Calculated properties

One impact of a neutral 50 eV Kr atom on Si(100)-(2×1), with one Cl on each dimer atom (incident along the normal, on a line that passes 1.91 Å from Si 1.2 Å below the top and 0.14 Å from Si 2.5 Å below the top, slab at 0 K, depths below the host's highest atom, negative above it) was studied in r²SCAN molecular dynamics (remark: one trajectory, not a mean), where its ΔPE at 38 fs equals 1.65 eV, its ΔPE at 44.3 fs equals 3.82 eV, its ΔPE at 58.2 fs equals 17.97 eV, its ΔPE at 117 fs equals 21.05 eV, its ΔPE at 316.2 fs equals 17.74 eV and its ΔPE at 583.2 fs equals 14.60 eV.
The recoil ejection of Hf from the surface of initially bare amorphous HfO2, with O replaced by 2 F at 0.8 per nm² (one trajectory following a 19.77 eV push of Hf directly away from the surface along its normal, 5 Hf-O and 1 Hf-F bonds holding it, 1.08 Å beneath the uppermost atom, 1.19 nm² cell at 0 K) was studied in r²SCAN molecular dynamics (remark: a learned potential made the glass), where its ΔPE at 109.08 fs equals 11.22 eV, its ΔPE at 139.98 fs equals 13.18 eV, its ΔPE at 170.22 fs equals 13.25 eV, its ΔPE at 207.82 fs equals 14.48 eV and its ΔPE at 246.99 fs equals 14.90 eV.